Computed values

## Y grain-boundary diffusion in the Σ = 11 (113)[1-10] symmetric tilt GB of FCC Rh
RPBE results
remark: the same calculation in r2SCAN missed its lab check
relative stability of substitutional Y (energy above the lowest-energy Y state there): 0.09 eV
relative energy of the substitutional Y–vacancy pair on Rh sites, referenced to the most stable Y state there: 0.00 eV